| Compound | Space group | System | Functional | Result |
|---|---|---|---|---|
| Cu2O2Pb | C2/c, no. 15 | under biaxial strain of -2.25% in the (010) plane | DFT-r2SCAN | first-shell Pb bond distance (max.) 2.461 Å; out-of-plane strain normal to (010) 3.220 % |
| Ca3F8Pb | Cmmm, no. 65 | - | DFT-PBE | first-shell Pb bond distance (max.) 2.543 Å |
| C3GePb3Sn | Pm, no. 6 | under biaxial strain of +1% in the (100) plane | DFT-PBEsol | first-shell Pb bond distance (max.) 2.585 Å; out-of-plane strain normal to (100) -0.614 % |
| O6Pb2TiZr | Pmm2, no. 25 | under uniaxial strain of -2% in the [001] direction | DFT-PBE | first-shell Pb bond distance (max.) 2.572 Å; average lateral strain 0.511 % |
| BaO6PbTi2 | Pmm2, no. 25 | under biaxial strain of -0.8% in the (010) plane | DFT-PBEsol | first-shell Pb bond distance (max.) 2.793 Å; out-of-plane strain normal to (010) 0.550 % |
| Sn2PbSi | Pmm2 | +2.25% uniaxial strain along [010] | DFT-PBEsol | first-shell Pb bond distance (max.) 2.869 Å; average lateral strain -0.669 % |
| Ba2O6PbTi | Amm2, no. 38 | - | DFT-PBEsol | first-shell Pb bond distance (max.) 2.183 Å |
| cotunnite-type F2Pb | - | under biaxial strain of +0.5% in the (010) plane | DFT-PBEsol | first-shell Pb bond distance (max.) 2.615 Å; out-of-plane strain normal to (010) -0.404 % |
| GePbSSe | Pmc2_1, no. 26 | - | DFT-PBEsol | first-shell Pb bond distance (max.) 3.558 Å |
| Cd4Pb3Sr4Te3 | Cm, no. 8 | under biaxial strain of -1.5% in the (001) plane | DFT-PBE | first-shell Pb bond distance (max.) 3.177 Å; out-of-plane strain normal to (001) 1.521 % |
| CrO4Pb | Cmmm, no. 65 | under biaxial strain of -1% in the (001) plane | DFT-PBEsol | first-shell Pb bond distance (max.) 2.183 Å; out-of-plane strain normal to (001) 0.798 % |
| Pb3Zr2TiO9 | Amm2 | - | DFT-r2SCAN | first-shell Pb bond distance (max.) 2.795 Å |